Task: estimate the MS-PBEl result for rhombohedral Au5Sn (space group R32).
Answer: density of states within about 0.2 eV of the Fermi level 0.264 states/eV per atom

Q: What does r2SCAN give for Ta6V2Pd (space group Immm)?
A: The density of states within about 0.2 eV of the Fermi level is 0.832 states/eV per atom.

Q: What does r2SCAN give for tetragonal Ni5PbGe (space group P4/mmm)?
A: The density of states within about 0.2 eV of the Fermi level is 0.236 states/eV per atom, the shear modulus (Hill average) is 62.72 GPa, the Young's modulus (Hill average) is 167.1 GPa, the elastic constant C11 is 234.4 GPa, the elastic constant C12 is 130.0 GPa and the elastic constant C13 is 133.2 GPa.

Q: What does revTPSS give for tetragonal BaRuPF (space group P4/nmm) (+2% uniaxial strain along [100], other dimensions held)?
A: The density of states within about 0.2 eV of the Fermi level is 0.312 states/eV per atom.

Task: estimate the PBEsol result for rhombohedral Sc2Pd4ZnIn (space group R-3m) (+1.5% biaxial strain in the (11-20) plane).
Answer: density of states within about 0.2 eV of the Fermi level 0.545 states/eV per atom, energy relative to the unstrained cell 4.378 meV/atom and mean in-plane stress, positive in tension 2.822 GPa

Q: What does PBEsol give for tetragonal Mn2GeIn (space group P4/mmm)?
A: The density of states within about 0.2 eV of the Fermi level is 0.601 states/eV per atom, the mean Fermi velocity is 3.187 10⁵ m/s, the spin polarisation near the Fermi level is -16.54 %, the shear modulus (Hill average) is 63.96 GPa, the Young's modulus (Hill average) is 165.5 GPa and the elastic constant C11 is 236.8 GPa.

Task: estimate the PBEsol result for tetragonal Cr3C2 (space group P4/mbm) (+1.5% biaxial strain in the (110) plane, other dimensions held).
Answer: density of states within about 0.2 eV of the Fermi level 0.968 states/eV per atom, energy relative to the unstrained cell 8.852 meV/atom and mean in-plane stress, positive in tension 11.18 GPa

Q: What does PBEsol give for trigonal LaLuCu2Ni2 (space group P-3m1) (on the lattice of LaScCu2Ni2)?
A: The density of states within about 0.2 eV of the Fermi level is 0.608 states/eV per atom.

Q: What does rVV10 give for As2Sb2Te3 (space group R-3m) (remark: doubtful)?
A: The density of states within about 0.2 eV of the Fermi level is 0.112 states/eV per atom.

Q: What does LDA give for trigonal Fe5Si (space group P-3m1)?
A: The density of states within about 0.2 eV of the Fermi level is 1.052 states/eV per atom, the spin polarisation near the Fermi level is 16.47 % and the largest spin moment on one atom is 2.265 μB.

Task: estimate the optB88-vdW result for orthorhombic ordered CaTe0.5Se0.5S (space group Pmm2).
Answer: density of states within about 0.2 eV of the Fermi level 0.370 states/eV per atom

Task: estimate the BEEF-vdW result for U3RuRh2Sn3 (space group P-6) (+0.5% biaxial strain in the (0001) plane).
Answer: density of states within about 0.2 eV of the Fermi level 1.434 states/eV per atom, spin polarisation near the Fermi level 70.63 %, largest spin moment on one atom 2.151 μB, energy relative to the unstrained cell 0.291 meV/atom and mean in-plane stress, positive in tension 0.695 GPa

Task: estimate the HSE06 result for Ni3CuAl2 (space group P3m1).
Answer: density of states within about 0.2 eV of the Fermi level 0.404 states/eV per atom

Task: estimate the optPBE-vdW result for NiSi (space group Pmmn) (+3.38% shear strain between [001] and [010]).
Answer: density of states within about 0.2 eV of the Fermi level 0.310 states/eV per atom, mean Fermi velocity 5.694 10⁵ m/s, energy relative to the unstrained cell 4.537 meV/atom and shear stress 3.612 GPa

Task: estimate the r2SCAN result for tetragonal ordered In0.5Ga0.5Se (space group P4/mmm).
Answer: density of states within about 0.2 eV of the Fermi level 0.372 states/eV per atom and mean Fermi velocity 8.345 10⁵ m/s

Task: estimate the r²SCAN+rVV10 result for Mo3Fe (space group Pm-3n).
Answer: density of states within about 0.2 eV of the Fermi level 0.709 states/eV per atom and largest spin moment on one atom 2.578 μB

Task: estimate the HSE06 result for W2SnTe4Se2 (space group P3m1).
Answer: density of states within about 0.2 eV of the Fermi level 0.069 states/eV per atom

Q: What does SCAN give for IrRh4 (space group I4/m)?
A: The density of states within about 0.2 eV of the Fermi level is 1.187 states/eV per atom.

Task: estimate the r²SCAN-L result for tetragonal Pd3Al (space group I4/mmm).
Answer: density of states within about 0.2 eV of the Fermi level 0.440 states/eV per atom and mean Fermi velocity 5.692 10⁵ m/s

Task: estimate the vdW-DF-C09 result for orthorhombic IrNi4 (space group Immm).
Answer: density of states within about 0.2 eV of the Fermi level 1.764 states/eV per atom, spin polarisation near the Fermi level -28.95 % and largest spin moment on one atom 0.593 μB

Q: What does mBEEF give for Mg4Rh2NiAu (space group R-3m)?
A: The density of states within about 0.2 eV of the Fermi level is 0.181 states/eV per atom.

Q: What does MS-PBEl give for cubic Y3TiO (space group Pm-3m) (on the lattice of Y3ZrO)?
A: The density of states within about 0.2 eV of the Fermi level is 0.890 states/eV per atom, the spin polarisation near the Fermi level is -19.06 % and the largest spin moment on one atom is 1.393 μB.

Q: What does optB86b-vdW give for Hf5C4O (space group R-3m)?
A: The density of states within about 0.2 eV of the Fermi level is 0.274 states/eV per atom.

Q: What does rMS-RPBEl give for hexagonal Hf3Zr3PtSb2 (space group P-62m) (-1% biaxial strain in the (11-20) plane)?
A: The density of states within about 0.2 eV of the Fermi level is 0.578 states/eV per atom.